{"formula": "In vacancy near the interface of Al2O3 on an In-terminated InP(001) surface", "case": "0.2 Å into the InP from interface 1, the upper cation-terminated (001) face of InP against Al2O3, at a site bonded to 3 O + 2 P", "xc": "hybrid DFT (HSE06)", "remark": "one site in one model; a charge may be bound only by the small cell; this method missed its lab check", "P-31 isotropic hyperfine constant (A_iso) on the maximum-spin atom, charge state -2 [MHz]": 700.2}